DFT results

Compound; Space group; System; Functional; Remark; Result; expt.
In5Ni; P4/mmm; -; DFT-r2SCAN; -; "mass per unit volume 7.764 g cm⁻³; a-axis lattice constant 3.130 Å; lattice parameter c 13.81 Å; avg. 1NN shell distance (In site) 3.250 Å"; -
RbKCaSnO4; P2/m; +3% biaxial strain in the (001) plane; DFT-PBEsol; without LO-TO splitting; highest-frequency Γ mode without LO–TO splitting 493 cm^-1; -
Ti6AgTe2; P-62m; -; DFT-r2SCAN; -; formation energy per atom -0.29 eV per atom; -
B2 VRu; Pm-3m; -2% biaxial strain in the (111) plane; DFT-HSE06; -; calculated E_gap 0.00 eV; unstrained VRu (CsCl type, Pm-3m): band gap 0 eV (a metal, no gap)
AuAlSe2; C2/c; -; PBEsol+D3; -; hole effective mass mh* harmonically averaged over directions 0.519 m_e; -
InGa2B2As5; R3m; -; PET-OMAD-S (machine-learned potential); -; volume per atom 19.9 Å^3/atom; -
Na2LiInBr2Cl4; P1; -; DFT-PBEsol; -; "transverse wave speed cT in a polycrystalline solid 1.601 km s⁻¹; Debye temperature ΘD from the average sound velocity 178.2 K"; -
Cu2CdCl4; P-42m; on the lattice of Cu2ZnCl4; r2SCAN+D3(BJ); without LO-TO splitting; highest-frequency Γ mode without LO–TO splitting 302 cm^-1; -